crystal & symmetry & case & theory & atomic volume [Å³/atom] \\
\hline
Nb5Al & Cmmm & - & DFT (PBEsol) & 17.2 \\
rhombohedral InGa4Sb5 & R3m, #160 & at 4.5 GPa & HSE06 hybrid DFT & 28.0 \\
Si2GeSn & Fmm2 & - & r2SCAN meta-GGA & 25.4 \\
tetragonal Sn4S5 & I4/m, #87 & - & DFT (PBEsol) & 23.8 \\
monoclinic Ba4SiGeS4Se4 & Pm, #6 & uniaxial strain ε = -0.75% along [010] & MACE-MPA-0 (machine-learned potential) & 30.4 \\
rhombohedral CaMg3C4N8 & R-3m, #166 & - & DFT (PBEsol) & 11.6 \\
LiLuNiSn & F-43m & - & DFT-LDA & 15.6 \\
rhombohedral SrCaBiBr & R3m, #160 & - & DFT (PBEsol) & 34.1 \\
hexagonal TiSiO4 (titanium orthosilicate) & P63mc, #186 & - & HSE06 hybrid DFT & 20.3 \\
hexagonal WSTe & P-6m2, #187 & - & HSE06+D3(BJ) & 19.7 \\
SrUO4 & R-3m & - & MACE-MPA-0 (machine-learned potential) & 14.1 \\
tetragonal SrLu2S2H4 & I4/mmm, #139 & uniaxial strain ε = +0.5% along [100] & CHGNet 0.3.0 (machine-learned potential) & 14.6 \\